{"compound": "a-InGaZnO (In:Ga:Zn = 3:2:1)", "system": "O atom (bonded to 2 In and 1 Ga; 2.32 Å from the defect) at interstitial H (charge +1; as a hydroxyl; nearest metals In at 2.3 Å, In at 2.5 Å, In at 2.6 Å, Zn at 2.7 Å and In at 2.8 Å)", "method": "HSE06 on r2SCAN geometries", "remark": "such values missed their lab check; a learned potential made the glass", "¹⁷O quadrupole coupling constant (C_Q) [MHz]": 5.77}
{"compound": "amorphous In-Ga oxide (In:Ga = 2:1)", "system": "O atom (bonded to 3 In and 1 Ga; 2.85 Å from the defect) at an O vacancy holding one H (charge +1; as H on metal; the missing O was bonded to 2 In and 1 Ga; nearest metals Ga at 1.9 Å, In at 2.1 Å, In at 2.2 Å, In at 3.4 Å and In at 3.6 Å)", "method": "HSE06 on r2SCAN geometries", "remark": "such values missed their lab check; a learned potential made the glass", "¹⁷O quadrupole coupling constant (C_Q) [MHz]": 2.43}
{"compound": "a-InGaZnO (In:Ga:Zn = 2:3:1)", "system": "O atom (bonded to 1 In and 2 Ga; 3.49 Å from the defect) at an O vacancy (charge +2; the missing O was bonded to 4 In; nearest metals In at 2.0 Å, In at 2.3 Å, In at 2.3 Å, In at 2.4 Å and Ga at 3.8 Å)", "method": "r2SCAN", "remark": "such values missed their lab check; a learned potential made the glass; includes a lasting rearrangement of the glass", "¹⁷O quadrupole coupling constant (C_Q) [MHz]": 5.41, "EFG asymmetry parameter η": 0.55}
{"compound": "amorphous Ga-Zn oxide (Ga:Zn = 5:1)", "system": "O atom (bonded to 1 Ga and 2 Zn at 1.79 to 1.91 Å), defect-free, quenched sample 7", "method": "r2SCAN", "remark": "such values missed their lab check; a learned potential made the glass", "¹⁷O quadrupole coupling constant (C_Q) [MHz]": 6.10, "EFG asymmetry parameter η": 0.22}
{"compound": "amorphous Ga₂O₃ (a-Ga₂O₃)", "system": "O atom (bonded to 3 Ga; 3.11 Å from the defect) at an O vacancy holding one H (charge +1; as H on metal; the missing O was bonded to 3 Ga; nearest metals Ga at 1.6 Å, Ga at 2.8 Å, Ga at 3.0 Å, Ga at 3.1 Å and Ga at 3.3 Å)", "method": "LAK on r2SCAN geometries", "remark": "such values missed their lab check; a learned potential made the glass", "¹⁷O quadrupole coupling constant (C_Q) [MHz]": 5.80}
{"compound": "indium gallium oxide (amorphous, 1 In per 1 Ga)", "system": "O atom (bonded to 2 In and 2 Ga; 3.87 Å from the defect) at an O vacancy holding two H (charge 0; as two H on metals; the missing O was bonded to 3 In and 1 Ga; nearest metals In at 1.9 Å, In at 2.1 Å, Ga at 2.4 Å, In at 2.5 Å and In at 3.9 Å)", "method": "LAK on r2SCAN geometries", "remark": "such values missed their lab check; a learned potential made the glass; the sign means little, as η is near 1", "¹⁷O quadrupole coupling constant (C_Q) [MHz]": -2.05}
{"compound": "indium gallium oxide (amorphous, 1 In per 2 Ga)", "system": "O atom (bonded to 3 Ga at 1.85 to 2.10 Å), defect-free, quenched sample 7", "method": "r2SCAN", "remark": "such values missed their lab check; a learned potential made the glass", "¹⁷O quadrupole coupling constant (C_Q) [MHz]": 4.76, "EFG asymmetry parameter η": 0.47}
{"compound": "indium gallium oxide (amorphous, 1 In per 5 Ga)", "system": "O atom (bonded to 3 Ga at 1.85 to 1.94 Å), defect-free, quenched sample 3", "method": "r2SCAN", "remark": "such values missed their lab check; a learned potential made the glass", "¹⁷O quadrupole coupling constant (C_Q) [MHz]": 6.15, "EFG asymmetry parameter η": 0.42}
{"compound": "gallium zinc oxide (amorphous, 1 Ga per 1 Zn)", "system": "O atom (bonded to 3 Ga and 1 Zn; 2.87 Å from the defect) at an O vacancy (charge 0; the missing O was bonded to 1 Ga and 2 Zn; nearest metals Ga at 1.5 Å, Zn at 1.6 Å, Zn at 1.7 Å, Zn at 3.5 Å and Zn at 3.6 Å)", "method": "LAK on r2SCAN geometries", "remark": "such values missed their lab check; a learned potential made the glass", "¹⁷O quadrupole coupling constant (C_Q) [MHz]": -3.69}
{"compound": "a-InGaZnO (In:Ga:Zn = 2:1:3)", "system": "O atom (of a hydroxyl; neighbours Zn at 2.01 Å (which has 5 O), Zn at 2.01 Å (4 O), Zn at 2.02 Å (4 O); H at 0.971 Å; 0.97 Å from the defect) at interstitial H (charge +1; as a hydroxyl; nearest metals Zn at 2.2 Å, Zn at 2.4 Å, Zn at 2.4 Å, Zn at 2.5 Å and Zn at 3.2 Å)", "method": "r2SCAN", "remark": "such values missed their lab check; a learned potential made the glass; includes a lasting rearrangement of the glass", "¹⁷O quadrupole coupling constant (C_Q) [MHz]": -5.40, "EFG asymmetry parameter η": 0.25}
{"compound": "a-InGaZnO (In:Ga:Zn = 5:1:6)", "system": "O atom (bonded to 3 In at 2.01 to 2.07 Å), defect-free, quenched sample 5", "method": "HSE06 on r2SCAN geometries", "remark": "such values missed their lab check; a learned potential made the glass", "¹⁷O quadrupole coupling constant (C_Q) [MHz]": 5.55}
{"compound": "a-InGaZnO (In:Ga:Zn = 1:4:1)", "system": "O atom (bonded to 1 In and 2 Ga at 1.86 to 2.14 Å), defect-free, quenched sample 6", "method": "r2SCAN", "remark": "such values missed their lab check; a learned potential made the glass", "¹⁷O quadrupole coupling constant (C_Q) [MHz]": 5.69, "EFG asymmetry parameter η": 0.34}
{"compound": "indium zinc oxide (amorphous, 1 In per 1 Zn)", "system": "O atom (bonded to 1 In and 3 Zn; 2.94 Å from the defect) at an O vacancy with one H 4.1 Å away (charge -1; as H on metal; the missing O was bonded to 2 In and 2 Zn; the metals nearest to the vacant site are Zn at 1.6 Å, In at 1.8 Å, In at 2.5 Å, In at 3.1 Å and Zn at 3.3 Å)", "method": "LAK on r2SCAN geometries", "remark": "such values missed their lab check; a learned potential made the glass; metals trap two of the electrons, and in HSE06 such forms are almost never as stable as charge +1", "¹⁷O quadrupole coupling constant (C_Q) [MHz]": 2.53}
{"compound": "a-InGaZnO (In:Ga:Zn = 1:1:2)", "system": "O atom (bonded to 2 In and 2 Zn; 3.07 Å from the defect) at interstitial H (charge -1; as H on metal; nearest metals Zn at 1.7 Å, Zn at 1.8 Å, Zn at 2.8 Å, Zn at 3.0 Å and In at 3.0 Å)", "method": "HSE06 on r2SCAN geometries", "remark": "such values missed their lab check; a learned potential made the glass; usually not the lowest form at this charge", "¹⁷O quadrupole coupling constant (C_Q) [MHz]": 2.86}
{"compound": "amorphous In-Zn oxide (In:Zn = 2:1)", "system": "O atom (bonded to 2 In and 2 Zn at 1.93 to 2.19 Å), defect-free, quenched sample 5", "method": "HSE06 on r2SCAN geometries", "remark": "such values missed their lab check; a learned potential made the glass", "¹⁷O quadrupole coupling constant (C_Q) [MHz]": -1.92}
{"compound": "a-InGaZnO (In:Ga:Zn = 1:3:6)", "system": "O atom (of a hydroxyl; neighbours Zn at 1.97 Å (which has 4 O), Zn at 2.07 Å (4 O), In at 2.34 Å (6 O); H at 0.993 Å; 0.99 Å from the defect) at interstitial H (charge +1; as a hydroxyl; nearest metals Zn at 2.3 Å, Zn at 2.4 Å, Zn at 2.5 Å, Zn at 2.6 Å and In at 2.8 Å)", "method": "r2SCAN", "remark": "such values missed their lab check; a learned potential made the glass; includes a lasting rearrangement of the glass", "¹⁷O quadrupole coupling constant (C_Q) [MHz]": -4.14, "EFG asymmetry parameter η": 0.33}